Computed values

hexagonal MoTi2C2N (P63/mmc) | r2SCAN | G 187 GPa | Young's modulus 466 GPa
TlAlO3 (P63/mmc) | r2SCAN | G 72 GPa | Young's modulus 190 GPa
orthorhombic CuNaSi (Pnma) | r2SCAN | G 43 GPa | Young's modulus 107 GPa
cubic SrKSi2O6 (Fm-3m) | r2SCAN | G 149 GPa | Young's modulus 363 GPa